Simulation summary

the reaction H2* → 2 H* on Mo(110) precovered with 1.7 PhMe per nm², 1.75 nm² cell; r²SCAN+rVV10//rev-vdW-DF2 (remark: not checked against measurements; the search may have missed a lower arrangement of the layer); reaction energy (each species adsorbed separately) -1.20 eV
reaction Cu(P(CH3)3)(acac)* → Cu(P(CH3)3)* + acac* on Al/Cu-terminated η2-CuAl(001) (axes b < c < a), acac: acetylacetonate; RPBE//rev-vdW-DF2 (remark: this method puts whole depositions too far uphill); reaction energy (each species adsorbed separately) -0.96 eV
the reaction SiI3N(CH3)2* → SiI2N(CH3)2* + I* on Si-terminated HfSi(210) (axes b < c < a); r²SCAN+rVV10//rev-vdW-DF2 (remark: not checked against measurements; an adsorbate has partly split); reaction energy (each species adsorbed separately) -1.15 eV
reaction Al(C2H5)(acac)* → Al(acac)* + C2H5* on Al-terminated NiAl(100), acac: acetylacetonate; rev-vdW-DF2 (remark: this method puts whole depositions too far uphill); reaction energy (each species adsorbed separately) 0.44 eV
the reaction CH3NH2* → CH3* + NH2* on Al-terminated D023-ZrAl3(110); r²SCAN+rVV10//rev-vdW-DF2 (remark: not checked against measurements); reaction energy (each species adsorbed separately) -1.21 eV
hydrogenated amorphous silicon (a-Si:H) containing 10% hydrogen (H12Si108 supercell), reaction Si-Si + HBr → Si-Br + H-Si of one molecule with one Si-Si bond, for one 2.35 Å bond taken as typical, between an attacked Si with 4 Si nearest neighbours and a leaving Si with 4, at 98°, 100° and 102° to the bond; PBE0-D3(BJ) on r²SCAN+rVV10 geometries (remark: the same calculation in r2SCAN+rVV10 missed its lab check on reaction energies; a learned potential made the glass; some cells of the glass have a lower form; the molecule splits at another bond first); reaction energy (from the free gas and the empty glass, negative if favourable) 1.56 eV
otherwise clean Si0.5Ge0.5(001)(2×1) of an unrelaxed epilayer lattice-locked to silicon, −2.0% biaxial strain, reaction PH* → P* + H* (decomposition of an adsorbed fragment; the group's H moves to a surface Si atom that is two bonds from its site) bridging the two atoms of one dimer (Si and Si), surface cell area 2.36 nm²; r²SCAN+rVV10 (remark: not checked against measurements; one random arrangement of the alloy); reaction energy 0.03 eV
elementary step SiClI* + * → SiCl* + I* on Mo5Si3(110) with Si termination; RPBE//rev-vdW-DF2 (remark: not checked against measurements); reaction energy (each species adsorbed separately) -0.53 eV
CH2C(O)O* dissociation to CHC(O)O* + H* at the (100) surface of rhodium; rev-vdW-DF2 (remark: not checked against measurements); reaction energy (each species adsorbed separately) 0.18 eV
the reaction Ti(CH3)2Cp2* → Ti(CH3)2(Cp)* + (Cp)* on Si/Ti-terminated C54-TiSi2(131) (axes a < b < c); optB88-vdW//rev-vdW-DF2 (remark: this method puts whole depositions too far uphill); reaction energy (each species adsorbed separately) -2.09 eV
CH3CH2I* decomposition to CH3CHI* + H* over Ru(0001) in the presence of coadsorbed ethylcyclopentadienyl (EtCp) at 1.9 nm⁻², 1.59 nm² surface supercell; RPBE//rev-vdW-DF2 (remark: not checked against measurements); reaction energy (each species adsorbed separately) 1.80 eV
β-Si3N4(0001) surface with 6.0 NH2 groups and 6.0 NH groups per nm², etch step (*N)TiF3 + HCl(g) → *NH + TiClF3(g) (HCl breaking the last Ti-N back bond; once the site has reacted with 2 HF; Ti in place of the reacting Si atom; the site also has a dative bond to *NH; the site also has a dative bond to *NH2), 1.50 nm² supercell; rev-vdW-DF2//r²SCAN+rVV10 (remark: not checked against measurements; the reference surface relaxed to a lower form); reaction energy (from the separated reactants to the separated products) -0.45 eV; reaction energy (from the separated reactants to the adsorbed products, before desorption) -0.17 eV; desorption energy of the gaseous product -0.27 eV